Compound; Symmetry; Case; Functional; Remark; Result
In₂Ni₃Sn; P6/mmm, No. 191; -; DFT (LDA); -; density of states within about 0.2 eV of the Fermi level 0.546 states/eV per atom
NbTaW₆; P4/mmm, No. 123; -; MS2; -; density of states within about 0.2 eV of the Fermi level 0.370 states/eV per atom
Ca₂O₆RuZn; I4/m, No. 87; -; optB86b-vdW; -; "density of states within about 0.2 eV of the Fermi level 0.365 states/eV per atom; spin polarisation near the Fermi level 93.42 %; largest spin moment on one atom 1.275 μB"
CMo₂N₃Ta₂; Pmm2, No. 25; -; OFR2; -; density of states within about 0.2 eV of the Fermi level 0.348 states/eV per atom
Al₂NiSi; P6₃/mmc, No. 194; with the lattice vectors of Mg₂NiSi; MS-PBEl; -; density of states within about 0.2 eV of the Fermi level 0.652 states/eV per atom
CuGeY₂; Amm2, No. 38; -; DFT (r2SCAN); -; "density of states within about 0.2 eV of the Fermi level 0.630 states/eV per atom; mean Fermi velocity 2.656 10⁵ m/s"
AlAsB₃Sb₃; P3m1, No. 156; -; hybrid DFT (HSE06); -; "density of states within about 0.2 eV of the Fermi level 0.110 states/eV per atom; shear modulus (Hill average) 59.54 GPa; Young's modulus (Hill average) 146.3 GPa; elastic constant C11 162.3 GPa; elastic constant C12 47.91 GPa; elastic constant C13 37.74 GPa"
VRhZn; P4/nmm; -; vdW-DF3-opt2; doubtful: the average over energy may be far from the value at the Fermi level itself, and can even change the other way; density of states within about 0.2 eV of the Fermi level 0.672 states/eV per atom